[DFT-PBEsol] ordered Hf₀.₅Zr₀.₅SiO₄ (#119): calculated smallest valence-to-conduction band gap at the same k-point = 5.157 eV
[HSE06@PBE] ordered Ge₀.₂₅Si₀.₇₅O₂ (#5), biaxial ε∥ = -1%, (001) plane: calculated smallest valence-to-conduction band gap at the same k-point = 6.567 eV
[PET-OMAD-S (machine-learned potential)] ordered Ge₁.₅Si₁.₅N₄ (#166), uniaxial strain ∥ [0001]: +2.4%: elastic strain energy = 9.519 meV atom⁻¹, stress along the uniaxial loading direction (positive for tension) = 13.92 GPa
[DFT-r2SCAN] Pt2SSe3 (P3m1): mean density of states in a window of roughly ±0.4 eV centred on EF = 0.180 states/eV per atom